PBEsol run on zinc-blende GaAs (F-43m, no. 216) (remark: doubtful) finished: density = 5.294 g/cm³ [measured: density 5.32 g/cm³ (cubic, 298 K)]
r²SCAN run on AuCu3-type LuPd3, neutral Lu vacancy, supercell of 32 atoms (remark: doubtful) finished: density of states within about 0.4 eV of the Fermi level = 0.641 states/eV per atom